DFT results

crystal & space group & case & functional & remark & activation energy of diffusion at a fixed vacancy concentration [eV] \\
\hline
TaN & P6̄2m, hexagonal & vacancy-assisted yttrium migration, substituting for Ta, as a complex with a vacant Ta site & optB86b-vdW on r2SCAN geometries & the same calculation in r2SCAN missed its lab check; may not be converged with the cell's size & 3.86 \\